DFT results

Task: estimate the PBE result for a 2D sheet of ordered Hg₀.₅Zn₀.₅Br₂ (using the CdZnBr₄ cell parameters).
Answer: ionization potential 6.62 eV

Task: estimate the PBEsol result for a sheet of SrSnO2 (remark: doubtful).
Answer: ionization potential 4.40 eV

Task: estimate the revTPSS result for a 2D sheet of InSbS₃ (using the BiSbS₃ cell parameters).
Answer: ionization potential 6.11 eV

Task: estimate the HSE06 result for a 2D sheet of BiSbS₃ (remark: doubtful).
Answer: ionization potential 6.40 eV

Q: What does PBEsol give for a sheet of GeBiSbS4?
A: The ionization potential is 5.74 eV.

Q: What does PBEsol give for a 2D sheet of GeSnS₂Se₂ (ε = +2.4% along the shortest lattice translation, zero transverse strain)?
A: The ionization potential is 6.10 eV.

Task: estimate the PBE0@PBE result for a 2D sheet of lead chloride (PbCl₂).
Answer: ionization potential 8.29 eV

Task: estimate the PBE result for a 2D sheet of ordered HfS₁.₅Se₀.₅ (uniaxially strained in-plane by +3%, normal to a shortest lattice vector).
Answer: ionization potential 6.00 eV

Task: estimate the r²SCAN result for a 2D sheet of W₂MoS₃Se₃ (uniaxial strain of +3.6% in the sheet plane, transverse to the shortest primitive vector, no Poisson relaxation) (remark: doubtful).
Answer: ionization potential 5.49 eV

Task: estimate the PBEsol result for a sheet of CuInSe2.
Answer: ionization potential 5.27 eV

Q: What does PBE give for a 2D sheet of GeSb₂Te₄ (remark: doubtful)?
A: The ionization potential is 4.58 eV.

Q: What does BLYP give for a 2D sheet of LiGaSSe (remark: doubtful)?
A: The ionization potential is 5.52 eV.

Task: estimate the LDA result for a 2D sheet of In₃GaSe₃S (under an in-plane biaxial strain of -2.4%) (remark: doubtful).
Answer: ionization potential 5.93 eV

Task: estimate the LDA result for a 2D sheet of InGaSSe (remark: doubtful).
Answer: ionization potential 5.77 eV

Q: What does r²SCAN give for a 2D sheet of tin selenide (SnSe₂) (uniaxially strained in-plane by +1.2%, normal to a shortest lattice vector)?
A: The ionization potential is 6.39 eV.

Q: What does PBE give for a 2D sheet of ordered In₀.₅Ga₀.₅Se (uniaxially strained in-plane by +0.8%, normal to a shortest lattice vector) (remark: doubtful)?
A: The ionization potential is 5.83 eV.